{"formula": "Sr2ZrSnO6", "sg": "Pmm2", "xc": "rigid-ion Morse (force field)", "remark": "doubtful", "shear modulus (Hill average) [GPa]": 97.43, "Young's modulus (Hill average) [GPa]": 245.0, "Poisson's ratio (Hill average)": 0.258, "longitudinal speed of sound in a polycrystal [km/s]": 7.217, "transverse speed of sound in a polycrystal [km/s]": 4.125, "elastic Debye temperature [K]": 566.8}
{"formula": "Pt2Ni2GeSi3", "sg": "Pm", "xc": "PET-OMat-S (machine-learned potential)", "shear modulus (Hill average) [GPa]": 62.37, "Young's modulus (Hill average) [GPa]": 165.2}
{"formula": "zinc-blende HfC", "sg": "F-43m", "xc": "PBE", "shear modulus (Hill average) [GPa]": 31.74, "Young's modulus (Hill average) [GPa]": 89.26, "elastic constant C11 [GPa]": 174.0, "elastic constant C12 [GPa]": 150.7, "elastic constant C44 [GPa]": 60.31, "observed": "HfC (Fm-3m): Young's modulus 421 GPa (298 K); HfC (rock salt, Fm-3m): shear modulus 179 GPa"}
{"formula": "In2AlGaSb2As2", "sg": "Fmm2", "xc": "MACE-MPA-0 (machine-learned potential)", "shear modulus (Hill average) [GPa]": 22.32, "Young's modulus (Hill average) [GPa]": 58.24, "Poisson's ratio (Hill average)": 0.304, "Vickers hardness (empirical estimate) [GPa]": 3.371, "longitudinal speed of sound in a polycrystal [km/s]": 3.969, "transverse speed of sound in a polycrystal [km/s]": 2.104}
{"formula": "ordered InP0.5Sb0.5", "sg": "P-4m2", "xc": "PBE+D4", "remark": "doubtful", "shear modulus (Hill average) [GPa]": 21.89, "Young's modulus (Hill average) [GPa]": 57.45, "elastic constant C11 [GPa]": 83.51, "elastic constant C12 [GPa]": 29.35, "elastic constant C13 [GPa]": 40.20, "elastic constant C33 [GPa]": 72.52}
{"formula": "ScInSi2O7", "sg": "C2/c", "xc": "SevenNet-0 (machine-learned potential)", "shear modulus (Hill average) [GPa]": 61.70, "Young's modulus (Hill average) [GPa]": 162.8, "highest zone-centre vibration of the computed cell [cm⁻¹]": 1114, "energy relative to the C2 order [meV/atom]": -2.613, "Poisson's ratio (Hill average)": 0.319, "longitudinal speed of sound in a polycrystal [km/s]": 7.543}
{"formula": "MgCd2Zn3O6", "sg": "P3m1", "xc": "MACE-MPA-0 (machine-learned potential)", "shear modulus (Hill average) [GPa]": 28.81, "Young's modulus (Hill average) [GPa]": 79.26, "elastic constant C11 [GPa]": 143.9, "elastic constant C12 [GPa]": 83.04, "elastic constant C13 [GPa]": 82.88, "elastic constant C33 [GPa]": 174.2}
{"formula": "ScZrCo4", "sg": "F-43m", "xc": "SevenNet-0 (machine-learned potential)", "shear modulus (Hill average) [GPa]": 41.86, "Young's modulus (Hill average) [GPa]": 114.7, "elastic constant C11 [GPa]": 188.4, "elastic constant C12 [GPa]": 125.8, "elastic constant C44 [GPa]": 50.82}
{"formula": "Cd3SSe2", "sg": "I-4m2", "xc": "PBEsol", "shear modulus (Hill average) [GPa]": 15.98, "Young's modulus (Hill average) [GPa]": 43.74, "elastic constant C11 [GPa]": 82.45, "elastic constant C12 [GPa]": 34.88, "elastic constant C13 [GPa]": 49.33}
{"formula": "RuOS", "sg": "Pmn21", "xc": "SevenNet-l3i5 (machine-learned potential)", "shear modulus (Hill average) [GPa]": 39.27, "Young's modulus (Hill average) [GPa]": 112.1, "Poisson's ratio (Hill average)": 0.427, "longitudinal speed of sound in a polycrystal [km/s]": 7.037, "transverse speed of sound in a polycrystal [km/s]": 2.504, "elastic Debye temperature [K]": 358.6}
{"formula": "Co2NiCu2", "sg": "Imm2", "xc": "EAM (force field)", "shear modulus (Hill average) [GPa]": 67.64, "Young's modulus (Hill average) [GPa]": 177.6}
{"formula": "InBNP", "sg": "R3m", "xc": "PBE+D3(BJ)", "shear modulus (Hill average) [GPa]": 75.74, "Young's modulus (Hill average) [GPa]": 191.0, "elastic constant C11 [GPa]": 244.6, "elastic constant C12 [GPa]": 65.59, "elastic constant C13 [GPa]": 61.27, "elastic constant C33 [GPa]": 343.7}